HISS gives an As dangling bond (backed by two Ga) with O in place of the As near the interface of Al2O3 on As-terminated GaAs(001) (at a depth of 0.7 Å in GaAs, measured from interface 1 between its upper As-terminated (001) face and Al$_2$O$_3$) (remark: one site in one model; not checked against measurements) a passivation reaction energy (negative if exothermic) exchanging atoms with O2 molecules and grey As (Fermi level at mid-gap of GaAs) of -1.81 eV.